| Crystal | Symmetry | Case | Method | Remark | Result |
|---|---|---|---|---|---|
| As10Cs13In6Nb2 | P-1, No. 2 | - | r²SCAN+rVV10 | - | elongation of the Wulff shape 1.35; flatness of the minimum-surface-energy crystal shape 1.172; dominant facet family's share of the equilibrium crystal shape (ECS) area 22 %; average surface energy of the equilibrium crystal shape 0.26 J/m²; E_f of a 5 nm nanoparticle -0.551 eV atom⁻¹; sphericity of the Wulff shape 0.88 |
| Pd3Ge | I4/mcm | - | RPBE | on (101) | areal double-layer capacitance Cdl from DFT-RPBE 15.6 μF/cm²; RPBE potential of zero charge U_PZC -0.02 V |
| CGa2Zr6 | P21/c, No. 14 | dilute limit of Fe doping | DFT (r2SCAN) | - | enthalpy of solution of Fe 0.16 eV; enthalpy of solution of Fe at saturation 0.46 eV; relaxation volume of the Fe solute -3.3 Å³ |
| CaCs2H4 | I4/mmm, No. 139 | - | hybrid DFT (HSE06) | - | calculated electronic band gap 4.07 eV |